DFT results

Task: estimate the transition-state theory on PBEsol with r2SCAN+rVV10's prefactor result for a single Rh adatom at a close-packed step of Ir(100) (remark: the same calculation in r2SCAN+rVV10 missed its lab check on barriers).
Answer: rate per path of hopping on the terrace (25 °C) 7.3e-06 s⁻¹, rate per path of hopping on the terrace (100 °C) 0.025 s⁻¹, rate per path of hopping on the terrace (250 °C) 270 s⁻¹ and rate per path of hopping on the terrace (400 °C) 46000 s⁻¹

Q: What does ωB97X-D3(BJ) give for the transition state of the gas-phase reaction Hf(CH3)2Cp2 + cyclo[NHSiH2NHSiH2] → Hf(cyclo[NSiH2NHSiH2])(CH3)2Cp + CpH (singlet path; second reactant: a molecular model of a silazane ring of two Si; surface modeled: silicon nitride)?
A: The magnitude of the imaginary frequency is 1258 cm-1 and the total Hirshfeld charge on the first reactant's atoms is 0.06 e.